Calculated properties

## carbon diselenide [P4$_2$/mnm], pressure: 1 GPa
LDA results
m$_e$*: 1.08 m_e

## wolframite-type nickel molybdate, +1.6% uniaxial strain parallel to [010]
PBEsol+U results
magnetic moment: 0.33 μB/atom